First-principles data

Task: estimate the GGA-PBEsol result for Li8PtO6 in R-3.
Answer: static εr 10.3

As measured, TiO2 (P42/mnm) has a static permittivity of 100 (rutile, static).
Task: estimate the GGA-PBEsol result for rutile (titanium dioxide) (remark: doubtful).
Answer: static εr 446.1

Q: What does GGA-PBE give for InAlN2 in P3m1 (+1.5% biaxial strain in the (0001) plane) (remark: doubtful)?
A: The static εr is 11.6.

Task: estimate the GGA-PBE result for antifluorite potassium telluride (+5.4% shear strain between [001] and [110]).
Answer: static εr 6.3

Q: What does r²SCAN give for Ba2ScTaO6 in P4/mmm (-2.4% biaxial strain in the (001) plane)?
A: The static εr is 61.5.

Q: What does GGA-PBE give for cubic mercuric fluoride (remark: doubtful)?
A: The static εr is 13.4.

Q: What does GGA-PBE give for tetragonal sodium alanate (-1.5% biaxial strain in the (001) plane)?
A: The static εr is 9.4.

Q: What does GGA-PBE give for NaLi7O4 in P-43m?
A: The static εr is 9.4.

Q: What does GGA-PBEsol give for wurtzite beryllium selenide (+1.5% biaxial strain in the (0001) plane)?
A: The static εr is 7.8.

Q: What does GGA-PBEsol give for Ga2AlPAs2 in P3m1 (remark: doubtful)?
A: The static εr is 13.4.

Q: What does GGA-PBEsol give for Cs2LiLuCl6 in Fm-3m?
A: The static εr is 9.7.

Q: What does GGA-PBE give for antifluorite lithium telluride?
A: The static εr is 8.7.

Q: What does GGA-PBE give for InYAl2N4 in P-42m?
A: The static εr is 11.4.

Experiment gives unstrained GaN (hexagonal, P63mc) a static permittivity of 9 (298 K).
Task: estimate the r²SCAN result for hexagonal gallium nitride (-1% biaxial strain in the (0001) plane).
Answer: static εr 9.7

Task: estimate the GGA-PBEsol result for Sc2InGaO6 in P-3m1.
Answer: static εr 26.0

Q: What does GGA-PBE give for SnGe2SiO8 in Pmmm (+1.5% biaxial strain in the (001) plane) (remark: doubtful)?
A: The static εr is 23.2.